Computed values

Task: estimate the LAK on r2SCAN geometries result for an O atom (bonded to 1 Ga and 3 Zn at 1.91 to 2.12 Å) in amorphous InGaZnO4 of low density (4.75 g/cm³) (defect-free, quenched sample 1) (remark: such values missed their lab check; a learned potential made the glass).
Answer: C_Q (e²qQ/h) of ¹⁷O -2.31 MHz